DFT results

At the PBE level, body-centered cubic strontium (remark: doubtful: the average over energy may be far from the value at the Fermi level itself, and can even change the other way) shows an electronic DOS in a window of about ±0.4 eV centered on the Fermi energy of 1.368 states/eV per atom. At the PBEsol level, HfZrWMo3 intermetallic in R3m shows an electronic DOS in a window of about ±0.4 eV centered on the Fermi energy of 0.556 states/eV per atom. According to r2SCAN, Ti2TaNbRu4 intermetallic in R-3m has an electronic DOS in a window of about ±0.4 eV centered on the Fermi energy of 1.058 states/eV per atom. At the PBE level, Pt2AuAg in P2/m shows an electronic DOS in a window of about ±0.4 eV centered on the Fermi energy of 0.530 states/eV per atom.